Computed values

Within r²SCAN, a Ga atom (neighbours O at 1.89, 1.93, 1.96, 1.96 and 2.00 Å; nearest metal Ga at 2.89 Å; 5.22 Å from the defect) at an O vacancy holding two H (charge +1; as one H on metal and a hydroxyl; the missing O was bonded to 3 Ga; nearest metals Ga at 2.0 Å, Ga at 2.2 Å, Ga at 2.6 Å, Ga at 2.7 Å and Ga at 2.9 Å) in am-Ga2O3 (remark: not checked against measurements; a learned potential made the glass; this method's Ga and In couplings were 30 to 70% too small in two measured radicals; the isotropic part lacks core polarization; this form is never the stable one in HSE06) is found to have a Fermi contact term of the ⁶⁹Ga nucleus of 86.1 MHz, a smallest-magnitude principal value of the ⁶⁹Ga hyperfine tensor of 82.5 MHz, a principal value of A(⁶⁹Ga) with the second-largest magnitude of 82.6 MHz and a principal ⁶⁹Ga HFCC (largest in magnitude) of 93.3 MHz.

A Ga atom (neighbours O at 1.81, 1.84, 1.84 and 1.91 Å; nearest metal In at 2.93 Å; 2.99 Å from the defect) at interstitial H (charge 0; as H on metal; nearest metals Zn at 1.8 Å, Zn at 2.7 Å, Ga at 3.0 Å, Ga at 3.3 Å and Ga at 3.3 Å) in am-InGaZnO4 was studied in LAK on r2SCAN geometries (remark: a learned potential made the glass; the isotropic part lacks core polarization; this form is never the stable one in HSE06), where its Fermi contact term of the ⁶⁹Ga nucleus equals -19.0 MHz, its smallest-magnitude principal value of the ⁶⁹Ga hyperfine tensor equals -18.4 MHz, its principal value of A(⁶⁹Ga) with the second-largest magnitude equals -18.9 MHz and its principal ⁶⁹Ga HFCC (largest in magnitude) equals -19.5 MHz.